Simulation summary

With r2SCAN with HSE06 band edges, we obtain for Ca2MgO3 [P-3m1] (remark: only lower bounds) a p-type pinning energy E_pin(p) − E_VBM of 0.22 eV and a depth of the n-type pinning level below EC of 0.53 eV.

With r2SCAN with HSE06 band edges, we obtain for In3AlP4 [P-43m] a p-type pinning energy E_pin(p) − E_VBM of -0.16 eV and a depth of the n-type pinning level below EC of -0.46 eV.

With r2SCAN+rVV10 with HSE06 band edges, we obtain for CdGaSSb [R3m, no. 160] a p-type pinning energy E_pin(p) − E_VBM of -0.53 eV and a depth of the n-type pinning level below EC of -0.19 eV.

Calculations on 3R-CuLaO2 with r2SCAN with HSE06 band edges yield a p-type pinning energy E_pin(p) − E_VBM of 0.51 eV and a depth of the n-type pinning level below EC of 1.16 eV.